First-principles data

r2SCAN gives BaCu2Al3 intermetallic [Cmcm, No. 63] a formation energy from the elements of -0.34 eV atom⁻¹.
r2SCAN gives a (212) slab of Mn3Fe intermetallic [P4/mmm, No. 123] a surface formation energy of 2.08 J m-2.
r2SCAN's bands fitted to HSE06's (with spin-orbit coupling) gives Ag3VO4 (silver vanadium oxide) [C2/c, No. 15] (temperature: 900, bands: hse06, doping: 19) a HSE06+SOC band gap of the bands used (negative for band overlap) of 2.03 eV.
HSE06 predicts that SrYAgS3 (strontium yttrium silver sulfide) [Cmcm, No. 63] has a theoretical electronic band gap of 2.65 eV.